DFT results

Crystal, Space group, Case, Method, Remark, Maximum zone-center phonon frequency (no LO-TO splitting) [cm-1]
GaSb3N3As, P3m1, -, hybrid DFT (HSE06), doubtful: this method may have relaxed the cell to another structure than the given one; without LO-TO splitting, 636
Mg2Hg4Se5S, Cm, +1.5% biaxial strain in the (100) plane, SevenNet-l3i5 (machine-learned potential), without LO-TO splitting, 304
AgCuMgSnTe4, I-4, "+2% uniaxial strain along [001], other dimensions held", DFT (PBEsol), without LO-TO splitting, 247
orthorhombic rubidium platinum selenide Rb2PtSe2, Immm, "+3.6% biaxial strain parallel to (100), zero out-of-plane strain", B3LYP, without LO-TO splitting, 199
monoclinic Zn3Sn3Te5Se, Cm, -, rVV10, without LO-TO splitting, 216
trigonal Al3PBiSb, P3m1, -, DFT (PBEsol), without LO-TO splitting, 418
cubic NbCoPb intermetallic, F-43m, constrained to the NbIrPb lattice, DFT (PBEsol), without LO-TO splitting, 182
tetragonal VCo3Al2 intermetallic, P4/mmm, "+2.4% strain along [001], no Poisson relaxation", PET-OMat-S (machine-learned potential), without LO-TO splitting, 340
cubic Ag3SO4F, P-43m, -, PET-MAD-S 1.6 (machine-learned potential), without LO-TO splitting, 1015
tetragonal barium iridium zinc nitride Ba2IrZnN, P4/mmm, "ε_[110] = +1%, uniaxial", DFT (r2SCAN), without LO-TO splitting, 791
orthorhombic Mo2MnVPt4 intermetallic, Cmmm, -, PET-OMat-S (machine-learned potential), without LO-TO splitting, 233
PbMgSeTe, R3m, -, DFT (LDA), without LO-TO splitting, 205
cubic TiHf3CN3, Pm-3m, -, DFT (r2SCAN), without LO-TO splitting, 611
TiTaCr4, F-43m, +1% biaxial strain in the (110) plane, MACE-MPA-0 (machine-learned potential), without LO-TO splitting, 299
trigonal hafnium zirconium tin selenide HfZrSnSe6, P312, "-1.5% biaxial strain parallel to (0001), zero out-of-plane strain", rVV10, without LO-TO splitting, 225
monoclinic Mn4S3Se, Cm, -, PET-OMat-S (machine-learned potential), not the ground state; without LO-TO splitting, 285
orthorhombic indium gallium aluminum antimonide InGaAl3Sb5, Imm2, -, PET-MAD-S 1.6 (machine-learned potential), without LO-TO splitting, 327
tetragonal CuSrBaO2Se, I4/mmm, +1.5% isotropic strain within the (001) plane, DFT (PBEsol), without LO-TO splitting, 441
tetragonal Ga2GeSe, I-42d, at a pressure of 8 GPa, MACE-MPA-0+D3(BJ) (machine-learned potential), without LO-TO splitting, 314
tetragonal AuBa4NaC2O10, I-42m, at a pressure of 12 GPa, DFT (r2SCAN), without LO-TO splitting, 1510
trigonal calcium silver selenide CaAg2Se2, P-3m1, constrained to the SrAg2Se2 lattice, DFT (r2SCAN), without LO-TO splitting, 170
tetragonal copper scandium aluminum sulfide Cu2ScAlS4, I-42m, -, DFT (r2SCAN), without LO-TO splitting, 432
cubic ScZrRuFe intermetallic, F-43m, -2.25% isotropic strain within the (001) plane, PET-OMat-S (machine-learned potential), without LO-TO splitting, 275
BaZrP2O8, P-3m1, -, SevenNet-l3i5 (machine-learned potential), without LO-TO splitting, 1140